Calculated properties

When ordered Ta0.25Nb0.75N in No. 25 (+3% uniaxial strain along [010]) is calculated with GGA-PBE (remark: doubtful), the electron effective mass m* is 0.26 m0.

When YScAlN3 in Imm2 is calculated with rSCAN (remark: doubtful), the electron effective mass m* is 0.33 m0.

When Sn3N4 in No. 220 is calculated with rVV10 (remark: doubtful: the gap is so narrow that the bands may be inverted), the electron effective mass m* is 0.09 m0.

When WMo3S3Te5 in Pm (-1.6% biaxial strain in the (001) plane) is calculated with GGA-PBEsol (remark: doubtful), the electron effective mass m* is 0.55 m0.

We ran GGA-PBEsol on orthorhombic BaCl2 in No. 62 and found that its electron effective mass m* is 0.70 m0.

We ran r²SCAN on YScIn2N4 in No. 6 (-1.5% biaxial strain in the (001) plane) and found that its electron effective mass m* is 0.30 m0.

We ran GGA-PBEsol on AlBiFe2O6 in No. 146 (+1.5% uniaxial strain along [0001]) and found that its electron effective mass m* is 1.68 m0.

When HfSiO4 in No. 46 (+0.5% uniaxial strain along [100]) is calculated with AM05, the electron effective mass m* is 2.13 m0.

When ScYO3 in No. 161 (-2.25% uniaxial strain along [0001], other dimensions held) is calculated with GGA-PBEsol, the electron effective mass m* is 0.95 m0.

We ran LDA on Zn3Ga2O6 in No. 160 (+1.5% shear strain between [11-20] and [1-100]) and found that its electron effective mass m* is 0.16 m0.

We ran GLLB-SC on ordered GeS0.5Se0.25Te0.25 in No. 6 (remark: doubtful) and found that its electron effective mass m* is 0.38 m0.

We ran vdW-DF-cx on ordered PbZr0.5Ti0.5O3 in No. 107 (remark: doubtful) and found that its electron effective mass m* is 0.76 m0.

We ran GGA-PBE on beta-Li3PO4 (+1.6% uniaxial strain along [001]) and found that its electron effective mass m* is 0.61 m0.

We ran GGA-PBEsol on ordered Hf0.75Ti0.25O2 in No. 115 and found that its electron effective mass m* is 1.24 m0.

We ran WC on ordered In0.5Al0.5Sb in No. 156 (-0.5% biaxial strain in the (0001) plane) and found that its electron effective mass m* is 0.04 m0.

We ran r2SCAN+D3(BJ) on vacancy-ordered double perovskite Cs2SnCl6 (+2.4% uniaxial strain along [001], other dimensions held) and found that its electron effective mass m* is 0.59 m0.

We ran LDA+U on ordered Sn0.5Si0.5O2 in No. 186 and found that its electron effective mass m* is 0.53 m0.

When ordered Si0.5Sn0.5 in No. 160 is calculated with rSCAN (remark: doubtful), the electron effective mass m* is 0.14 m0.

When Zn5SSe2Te2 in Imm2 (-2.4% uniaxial strain along [100]) is calculated with r²SCAN, the electron effective mass m* is 0.14 m0.

When CdZnS2 in P-4m2 (at 3 GPa) is calculated with GGA-PBE, the electron effective mass m* is 0.16 m0.

When YLuSi2O7 in No. 5 is calculated with GGA-PBE, the electron effective mass m* is 0.50 m0.

When Mg6SnZnSe8 in No. 12 is calculated with GGA-PBE (remark: doubtful: the gap is so narrow that the bands may be inverted), the electron effective mass m* is 0.28 m0.

When ordered Ge0.375Si0.625 in No. 38 (-1% biaxial strain in the (100) plane) is calculated with GGA-PBEsol (remark: doubtful: the gap is so narrow that the bands may be inverted), the electron effective mass m* is 0.33 m0.

We ran optB88-vdW on HgZn3S3Se in P3m1 and found that its electron effective mass m* is 0.12 m0.

We ran GGA-PBEsol on ordered Sr0.5Ca0.5O in No. 123 (remark: doubtful) and found that its electron effective mass m* is 0.54 m0.

We ran LDA on ordered Hf0.5Zr0.5GeO4 in No. 119 and found that its electron effective mass m* is 0.51 m0.

We ran r²SCAN on GaAlN2 in P3m1 (+1.5% biaxial strain in the (11-20) plane, other dimensions held) and found that its electron effective mass m* is 0.23 m0.

We ran GGA-PBE on SrHfSe3 in No. 221 (remark: doubtful: the gap is so narrow that the bands may be inverted) and found that its electron effective mass m* is 0.19 m0.

We ran GGA-PBE on SnO in Pmn21 and found that its electron effective mass m* is 0.33 m0.

We ran LDA on YIn2N3 in P-3m1 and found that its electron effective mass m* is 0.12 m0.

When TiSi2O6 in No. 21 (+1.5% biaxial strain in the (001) plane) is calculated with GGA-PBE (remark: doubtful), the electron effective mass m* is 3.20 m0.

We ran r²SCAN on BaSrIn2O5 in Cc (+1% uniaxial strain along [100]) and found that its electron effective mass m* is 0.30 m0.